DFT results

r2SCAN run on VRhPtZn (#99) finished: reflectivity for light of wavelength 450 nm = 57 %, reflectivity for light of wavelength 550 nm = 61 %, reflectivity for light of wavelength 633 nm = 63 %, reflectivity for light of wavelength 650 nm = 63 %
r2SCAN run on Ag₅In₂ (#66) finished: reflectivity for light of wavelength 450 nm = 77 %, reflectivity for light of wavelength 550 nm = 74 %, reflectivity for light of wavelength 633 nm = 78 %, reflectivity for light of wavelength 650 nm = 79 %
r2SCAN run on La₆Mg₂CO (#225) finished: reflectivity for light of wavelength 450 nm = 49 %, reflectivity for light of wavelength 550 nm = 57 %, reflectivity for light of wavelength 633 nm = 59 %, reflectivity for light of wavelength 650 nm = 59 %
r2SCAN run on Y₈NSe₃S₄ (#166) finished: reflectivity for light of wavelength 450 nm = 23 %, reflectivity for light of wavelength 550 nm = 46 %, reflectivity for light of wavelength 633 nm = 54 %, reflectivity for light of wavelength 650 nm = 56 %
r2SCAN run on Hf₂ZrTi₃N₆ (#12) finished: reflectivity for light of wavelength 450 nm = 44 %, reflectivity for light of wavelength 550 nm = 77 %, reflectivity for light of wavelength 633 nm = 86 %, reflectivity for light of wavelength 650 nm = 87 %
r2SCAN run on Y₆GaAs₂Se₃ (#12) finished: reflectivity for light of wavelength 450 nm = 29 %, reflectivity for light of wavelength 550 nm = 26 %, reflectivity for light of wavelength 633 nm = 29 %, reflectivity for light of wavelength 650 nm = 30 %
r2SCAN run on Ti₃MoGa₂C₂ (#156) finished: reflectivity for light of wavelength 450 nm = 50 %, reflectivity for light of wavelength 550 nm = 51 %, reflectivity for light of wavelength 633 nm = 49 %, reflectivity for light of wavelength 650 nm = 50 %
r2SCAN run on TiPd₄Pt (#12) finished: reflectivity for light of wavelength 450 nm = 67 %, reflectivity for light of wavelength 550 nm = 64 %, reflectivity for light of wavelength 633 nm = 66 %, reflectivity for light of wavelength 650 nm = 66 %